Calculated properties

| Compound | System | Theory | Remark | Result |
|---|---|---|---|---|
| α-cristobalite SiO2(101) surface with 4.9 single silanol groups per nm² | band of the Si-O stretch of O bonded to Hf and Si (mixed with the Hf-O stretch of O bonded to Hf and Si; one mode per cell) at the reacting site before the step O-HfI3* + H → O-HfI2* + HI (earlier: HfI4 binds at O-H and loses I as HI), 1.6 nm² cell | rev-vdW-DF2 | - | mean internuclear distance r of the bonds taking part in the stretch 1.633 Å |
| hydroxylated m-HfO2(-111) slab with 2.3 singly coordinated and 2.3 bridge-bonded OH groups per nm² of surface | C atom (bonded to 2 H, N and C) of intact adsorbed HNEtMe, coverage 0.76 per nm² | r2SCAN ΔSCF on r2SCAN+rVV10 geometries | its lab check passed, but had no case like this | C 1s BE (vs. E_vac of the adsorbate-free surface, one-point calibration to experiment) 290.87 eV |